DFT results

orthorhombic AlCo3Mn2 (No. 65), temperature: 600
functional: Boltzmann equation in PET-OMat, on a structure that the potential relaxed and DFT didn't
remark: without scattering by electrons or spins; metallic, and in good metals electrons carry most of the heat; the lattice part leaves out scattering by electrons, so may be too high
κ_L along b at 600 K (BTE, MLIP): 8.14 W/m·K
c-axis lattice thermal conductivity at 600 K from the Boltzmann transport equation with a machine-learned potential: 12.60 W/m·K